Calculated properties

Calculations on the neutral Sn vacancy in ordered Sn₀.₅Ge₀.₅Se (space group Pmc2₁, orthorhombic) (32-atom cell) with SCAN yield a calculated maximum gap around the Fermi energy of 0.732 eV and a calculated HOMO-LUMO energy gap ΔE_HL of 0.000 eV.

With r2SCAN, we obtain for a neutral O vacancy (next to 1 V) in HfVO4 (space group Pmn21) (24-atom cell) (remark: doubtful: a label or description may not fit the structure that was computed) a calculated maximum gap around the Fermi energy of 1.205 eV and a calculated HOMO-LUMO energy gap ΔE_HL of 0.053 eV.

Calculations on P substituting for Se (site 1 of 2) in ordered MgS₀.₅Se₀.₅ (space group P3m1, trigonal) (1 in 8) with HSEsol yield a calculated maximum gap around the Fermi energy of 2.285 eV, a calculated HOMO-LUMO energy gap ΔE_HL of 0.000 eV and a largest local magnetic moment (spin contribution) of 0.322 Bohr magnetons.

With PBE, we obtain for a neutral Si-on-Ge antisite in GeSiO4 (space group P21/c) (36-atom cell) a calculated maximum gap around the Fermi energy of 2.731 eV and a calculated HOMO-LUMO energy gap ΔE_HL of 2.731 eV.